{"formula": "gas-phase reaction (CH3)2NNH2 → N(CH3)2 + NH2", "xc": "a collision-limit estimate on ωB97M-V//PBE0-D3(BJ) with Lindemann falloff", "remark": "not checked against measurements", "log10 of an upper bound on the rate constant in s⁻¹ (300 °C, in 100 Pa of N2)": -5.0}